Computed values

Q: What does r2SCAN+rVV10 give for NH3 adsorbed on fluorinated α-Al2O3(1-102), with 8.2 terminal F and 8.2 bridging F per nm² (coverage 0.82 per nm², intact) (remark: the surface is metastable, as it has a lower form; a bond of the surface opens)?
A: The net Bader charge on the adsorbate is 0.08 e and the vacuum level shift on adsorption is -1.59 eV.

Q: What does rev-vdW-DF2 give for Rh(C2H4)2 adsorbed on Rh(211) (remark: a pose with a barely broken bond is lower; some starts fell apart, so it may be short-lived)?
A: The net Bader charge on the adsorbate is -0.04 e, the work function change on adsorption (one adsorbate per 1.07 nm²) is -0.58 eV and the highest harmonic wavenumber of the adsorbate is 3097 cm-1.

Q: What does rev-vdW-DF2 give for CH3N/CoSi2(111) (Si-terminated, Si precoverage 13.5 nm⁻²) (A = 1.12 nm²) (remark: the surface itself rearranges)?
A: The net Bader charge on the adsorbate is -1.48 e, the work function change on adsorption is -0.26 eV and the highest harmonic wavenumber of the adsorbate is 3001 cm-1.

Q: What does rev-vdW-DF2 give for Ta(HF)(NH)F4 adsorbed on N-terminated ε-TaN(10-11) (remark: a bond is so stretched that an adsorbate may be little more than its pieces; some starts fell apart, so it may be short-lived)?
A: The net Bader charge on the adsorbate is -1.13 e, the work function change on adsorption (one adsorbate per 1.12 nm²) is 0.59 eV and the highest harmonic wavenumber of the adsorbate is 3638 cm-1.

Q: What does r2SCAN+rVV10 give for N2O on hydroxylated wurtzite-phase ZnO(0001) carrying 5.6 μ-OH groups per nm² (molecular adsorption, coverage 0.92 nm⁻²) (remark: the slab has an unscreened polarization field)?
A: The net Bader charge on the adsorbate is -0.04 e and the vacuum level shift on adsorption is 0.00 eV.

Q: What does rev-vdW-DF2 give for CCO adsorbed on the Ni(111) surface?
A: The net Bader charge on the adsorbate is -0.48 e, the work function change on adsorption (one adsorbate per 0.85 nm²) is 0.17 eV and the highest harmonic wavenumber of the adsorbate is 2074 cm-1.

Task: estimate the rev-vdW-DF2 result for CH3CH2CH2CH on Ru/Si-terminated RuSi(110) (CsCl prototype).
Answer: net Bader charge on the adsorbate -0.90 e, work function change on adsorption (one adsorbate per 0.97 nm²) -0.52 eV and highest harmonic wavenumber of the adsorbate 3003 cm-1

Q: What does rev-vdW-DF2 give for Al(CH3CH(CH2)CH3)3Cl adsorbed on Al/Ir-terminated IrAl(110) (remark: a bond is so stretched that an adsorbate may be little more than its pieces)?
A: The net Bader charge on the adsorbate is -0.29 e, the work function change on adsorption (one adsorbate per 1.79 nm²) is -0.55 eV and the highest harmonic wavenumber of the adsorbate is 3012 cm-1.

Task: estimate the rev-vdW-DF2 result for CH3CHCH2 adsorbed on the Si-precovered (15.4 nm⁻²), Co/Si-terminated (100) surface of CoSi (A = 1.17 nm²) (remark: the surface itself rearranges).
Answer: net Bader charge on the adsorbate -1.22 e, work function change on adsorption -0.28 eV and highest harmonic wavenumber of the adsorbate 2986 cm-1

Task: estimate the r2SCAN+rVV10 result for SO2 on a Si(100)-(2×1) slab whose dimer atoms each carry one Cl (molecular adsorption, coverage 0.85 nm⁻²) (remark: at best metastable, as a reacted form is lower in r2SCAN+rVV10).
Answer: net Bader charge on the adsorbate -0.01 e and vacuum level shift on adsorption 0.00 eV

Q: What does rev-vdW-DF2 give for CH3N(CH3)CCH2 adsorbed on Al/Ni-terminated NiAl(110)?
A: The net Bader charge on the adsorbate is -1.00 e, the work function change on adsorption (one adsorbate per 0.94 nm²) is -1.06 eV and the highest harmonic wavenumber of the adsorbate is 3066 cm-1.

Q: What does r2SCAN+rVV10 give for Mo(CO)6/Cu2O(111), clean surface (molecular adsorption, coverage 0.81 nm⁻²) (remark: partly dissociated, with a bond stretched by over 18%; a bond of the surface opens)?
A: The net Bader charge on the adsorbate is 0.10 e and the vacuum level shift on adsorption is 0.07 eV.